Calculated properties

electron-impact ion-pair formation from gas-phase W(PF3)3 yielding W(PF3)2⁺ and PF3⁻ by PBE0-D3(BJ)//ωB97X-D3(BJ) (remark: not checked against measurements; a ground state's spin is unsure) -> thermochemical threshold at 0 K 10.27 eV
the gas-phase dissociative electron attachment e⁻ + RuHF2 → RuF2 + H⁻ by ωB97M-V//ωB97X-D3(BJ) (remark: not checked against measurements) -> thermochemical threshold at 0 K 1.55 eV
gas-phase dissociative electron attachment e⁻ + MoCl3(NEtMe) → MoCl3⁻ + NEtMe by ωB97M-V//ωB97X-D3(BJ) (remark: not checked against measurements) -> thermochemical threshold at 0 K 0.28 eV
EI fragmentation of gaseous Ag(OH) to Ag⁺ (Ag(OH) + e⁻ → Ag⁺ + OH + 2e⁻) by ωB97M-V//ωB97X-D3(BJ) (remark: not checked against measurements) -> thermochemical threshold at 0 K 9.71 eV
the gas-phase dissociative electron attachment e⁻ + AlH2(NHtBu) → AlH(NHtBu) + H⁻ by ωB97M-V//ωB97X-D3(BJ) (remark: not checked against measurements) -> thermochemical threshold at 0 K 2.95 eV
gas-phase dissociative ionization e⁻ + GaH2(NEt2) → GaH2 + NEt2⁺ (rearranged) + 2 e⁻ by CCSD(T)//ωB97X-D3(BJ) (remark: not checked against measurements) -> thermochemical threshold at 0 K 8.65 eV
gas-phase ion-pair formation e⁻ + Mg(allyl) → Mg⁺ + allyl⁻ + e⁻ by r2SCAN-D4//ωB97X-D3(BJ) (remark: not checked against measurements) -> thermochemical threshold at 0 K 7.81 eV
gas-phase dissociative ionization e⁻ + Si(nPr)Cl2 → Si(nPr)Cl + Cl⁺ + 2 e⁻ by PBE0-D3(BJ)//ωB97X-D3(BJ) (remark: not checked against measurements) -> thermochemical threshold at 0 K 16.55 eV
BCl2⁻ formation from gaseous BCl2(AsH3) by electron-induced dipolar dissociation with loss of AsH3⁺ by ωB97M-V//ωB97X-D3(BJ) (remark: not checked against measurements) -> thermochemical threshold at 0 K 8.66 eV
gas-phase dissociative ionization e⁻ + Ga(allyl)3 → Ga(allyl)2⁺ + allyl + 2 e⁻ by B2GP-PLYP-D3(BJ)//ωB97X-D3(BJ) (remark: not checked against measurements) -> thermochemical threshold at 0 K 8.39 eV
the gas-phase dissociative electron attachment e⁻ + P(OH)3 → P(OH)2⁻ (as loosely held pieces) + OH by B2GP-PLYP-D3(BJ)//ωB97X-D3(BJ) (remark: not checked against measurements; a ground state's spin is unsure) -> thermochemical threshold at 0 K 3.77 eV
gas-phase dissociative ionization e⁻ + InEtCl2 → InCl2 + C2H5⁺ + 2 e⁻ by r2SCAN-D4//ωB97X-D3(BJ) (remark: not checked against measurements) -> thermochemical threshold at 0 K 10.49 eV
gas-phase dissociative electron attachment e⁻ + [Al(NMe2)3]2 → Al(NMe2)3⁻ + Al(NMe2)3 by PBE0-D3(BJ)//ωB97X-D3(BJ) (remark: not checked against measurements) -> thermochemical threshold at 0 K 2.15 eV
the gas-phase dissociative ionization e⁻ + MoCl3(NMe2) → MoCl3⁺ + NMe2 + 2 e⁻ by ωB97M-V//ωB97X-D3(BJ) (remark: not checked against measurements) -> thermochemical threshold at 0 K 11.87 eV
gas-phase ion-pair formation e⁻ + GeMe(CF3) → GeMe⁺ + CF3⁻ + e⁻ by CCSD(T)//ωB97X-D3(BJ) (remark: not checked against measurements) -> thermochemical threshold at 0 K 8.07 eV
the gas-phase dissociative electron attachment e⁻ + Si(OH)2(OMe)2 → Si(OH)(OMe)2⁻ + OH by CCSD(T)//ωB97X-D3(BJ) (remark: not checked against measurements) -> thermochemical threshold at 0 K 4.51 eV
gas-phase dissociative electron attachment e⁻ + SiH2F(NsBu2) → SiH2(NsBu2)⁻ + F by ωB97M-V//ωB97X-D3(BJ) (remark: not checked against measurements) -> thermochemical threshold at 0 K 5.46 eV
Cl-loss channel forming RhFCl⁻ in DEA to gaseous RhFCl2 by PBE0-D3(BJ)//ωB97X-D3(BJ) (remark: not checked against measurements) -> thermochemical threshold at 0 K -0.68 eV
the gas-phase dissociative electron attachment e⁻ + BCl2(NHtBu) → BCl(NHtBu)⁻ + Cl by r2SCAN-D4//ωB97X-D3(BJ) (remark: not checked against measurements) -> thermochemical threshold at 0 K 4.50 eV
Ga(CF3)(g) + e⁻ → Ga(g) + CF3⁻(g) by B2GP-PLYP-D3(BJ)//ωB97X-D3(BJ) (remark: not checked against measurements) -> thermochemical threshold at 0 K 1.10 eV
gas-phase dissociative ionization e⁻ + Hf(NMe2)2(OEt) → Hf(NMe2)(OEt) + NMe2⁺ + 2 e⁻ by ωB97M-V//ωB97X-D3(BJ) (remark: not checked against measurements; a ground state's spin is unsure; the ion is taken intact, though it has a lower isomer) -> thermochemical threshold at 0 K 12.45 eV
gas-phase dissociative ionization e⁻ + RuCpMe(CO) → RuMe(CO) + Cp⁺ + 2 e⁻ by r2SCAN-D4//ωB97X-D3(BJ) (remark: not checked against measurements) -> thermochemical threshold at 0 K 11.82 eV
gas-phase ion-pair formation e⁻ + SiF3(OtBu) → SiF3⁻ + OtBu⁺ (rearranged) + e⁻ by ωB97M-V//ωB97X-D3(BJ) (remark: not checked against measurements) -> thermochemical threshold at 0 K 8.82 eV
gas-phase electron-impact dissociative ionization CoCl2(PH3) + e⁻ → PH3⁺ + CoCl2 + 2e⁻ by B2GP-PLYP-D3(BJ)//ωB97X-D3(BJ) (remark: not checked against measurements) -> thermochemical threshold at 0 K 10.38 eV
dissociative (e,2e) reaction of gas-phase PbF2 leading to neutral PbF and the F⁺ ion by r2SCAN-D4//ωB97X-D3(BJ) (remark: not checked against measurements) -> thermochemical threshold at 0 K 22.01 eV
the gas-phase dissociative electron attachment e⁻ + RhCl(PF3) → Rh(PF3)⁻ + Cl by B2GP-PLYP-D3(BJ)//ωB97X-D3(BJ) (remark: not checked against measurements; a ground state's spin is unsure) -> thermochemical threshold at 0 K 1.31 eV
Mo(OH)3⁻ + OH channel of dissociative attachment to Mo(OH)4 in the gas phase by B2GP-PLYP-D3(BJ)//ωB97X-D3(BJ) (remark: not checked against measurements; spin-contaminated) -> thermochemical threshold at 0 K 2.94 eV
gas-phase ion-pair formation e⁻ + Ta(NtBu)(NMe2)3 → Ta(NtBu)(NMe2)2⁺ + NMe2⁻ + e⁻ by PBE0-D3(BJ)//ωB97X-D3(BJ) (remark: not checked against measurements) -> thermochemical threshold at 0 K 9.30 eV
gas-phase ion-pair formation e⁻ + HCOOMe → O2CH⁻ + CH3⁺ + e⁻, parent molecule: methyl formate by PBE0-D3(BJ)//ωB97X-D3(BJ) (remark: not checked against measurements) -> thermochemical threshold at 0 K 10.32 eV
the gas-phase dissociative ionization e⁻ + Hf(CH2tBu)Cl3 → Hf(CH2tBu)Cl2⁺ (rearranged) + Cl + 2 e⁻ by B2GP-PLYP-D3(BJ)//ωB97X-D3(BJ) (remark: not checked against measurements) -> thermochemical threshold at 0 K 11.48 eV
gas-phase ion-pair formation e⁻ + GaH(NMe2) → Ga(NMe2)⁺ + H⁻ + e⁻ by r2SCAN-D4//ωB97X-D3(BJ) (remark: not checked against measurements) -> thermochemical threshold at 0 K 8.10 eV
the gas-phase dissociative electron attachment e⁻ + SiMe3(OH) → SiMe2(OH)⁻ + CH3 by B2GP-PLYP-D3(BJ)//ωB97X-D3(BJ) (remark: not checked against measurements) -> thermochemical threshold at 0 K 3.04 eV